DFT results

## methyl-functionalized amorphous SiO2 (model of SiOCH) with 2.8 Si-CH3/nm² and 1.4 OH/nm², reaction OH* + FC6H4NH2 → C6H5FN* + H2O, lateral cell area 1.45 nm², under 10 Pa of gas
transition-state theory on ωB97M-V//r2SCAN+rVV10 results
remark: r2SCAN+rVV10 missed its lab check on sticking probabilities; one patch of a glass that a learned potential made; the slab may have a lower form; with estimated vibrations
log10 of the net turnover frequency in s⁻¹ at 150 °C, neglecting competing reactions: -12.0
log10 of the net turnover frequency in s⁻¹ at 250 °C, neglecting competing reactions: -10.1
log10 of the net turnover frequency in s⁻¹ at 350 °C, neglecting competing reactions: -8.7
log10 of the net turnover frequency in s⁻¹ at 450 °C, neglecting competing reactions: -7.7

## InGaZnO4 in the amorphous phase, O atom (neighbours Ga at 1.89 Å (which has 5 O), In at 2.07 Å (6 O), In at 2.28 Å (6 O), In at 2.52 Å (6 O)), defect-free quenched configuration #1, spectral broadening 1 eV, measured ZnO peak used as the energy calibration standard
r2SCAN with a full core hole results
remark: such values missed their lab check; a learned potential made the glass
photon energy at which the O K-edge absorption cross section first reaches 0.25 Mb: 531.78 eV
spectral centroid Ec of the oxygen K-edge absorption in the range 528 to 548 eV: 538.51 eV
position of the 1st of 3 absorption peaks at the O K edge: 533.2 eV
O K-edge absorption peak energy (2nd of 3 peaks): 537.4 eV
E_peak (O K-edge absorption, peak 3 of 3): 540.4 eV

## aqueous [Ru(CH4N2O)(H2O)5]³⁺, octahedral, doublet, ligand bound by 1 carbonyl O; ligand, in any protonation state: urea
ωB97M-V/SMD//B3LYP-D4 with no outer waters results
energy of the highest occupied molecular orbital: -10.421 eV
energy of the lowest unoccupied molecular orbital (which may be diffuse): -1.691 eV
Gibbs energy of solvation in a continuum solvent: -1822.9 kJ mol⁻¹
dipole moment relative to the centre of mass: 5.93 D

## Se-site Br in free-standing 2H-MoSe2 single layer
rev-vdW-DF2 results
stable charge state at midgap Fermi level: 1 e

## In-Ga-Zn oxide (amorphous, 5:1:6 metal atomic ratio), Zn atom (bonded to 5 O; 3.53 Å from the defect) at interstitial H (charge -1; as a hydroxyl; nearest metals In at 2.5 Å, In at 2.6 Å, Zn at 2.6 Å, Zn at 2.7 Å and In at 2.9 Å)
LAK on r2SCAN geometries results
remark: such values missed their lab check; a learned potential made the glass; it may ionize in a larger cell; metals trap two of the electrons, and in HSE06 such forms are almost never as stable as charge +1; includes a lasting rearrangement of the glass
⁶⁷Zn quadrupolar coupling constant C_Q: 15.7 MHz

## ruthenium aluminide in Pm-3m, molybdenum diffusing by the vacancy mechanism, Al-site substitutional–vacancy pair, vacancy also on the Al site
RPBE on r2SCAN geometries results
remark: not checked against measurements; activation energies built on it missed their lab check
3D migration barrier: 3.69 eV
E_saddle,max (solute hops) − E_min (solute–vacancy pair): 3.69 eV

## isolated Mo_ad on H:Si(100)-(2×1) (one Si–H bond per dimer atom), with any surface reaction taken into account
rev-vdW-DF2 results
remark: the same calculation in r2SCAN+rVV10 missed its lab check; an atom lies within the surface; it reacts with the surface, and a lower structure may well be missing
adatom binding energy Eb, free-atom reference (positive = bound): 3.34 eV

## disilicon dinitride oxide in Cmc2_1, vacancy–aluminum defect pair (V_N–Al_Si), charge -1, spin 1/2, about C1 symmetry, nucleus: Si with 1 O at 1.65 Å and 2 N at 1.74 to 1.77 Å, 2.99 Å from the atom with the most spin
HSE results
spin density integrated over the atom's Voronoi cell: 0.287 electrons
s-orbital spin population in the atom's PAW sphere: 0.068 electrons
spin-up minus spin-down p occupation in the atom's PAW sphere: 0.089 electrons
atomic d spin population ρd (PAW sphere): 0.010 electrons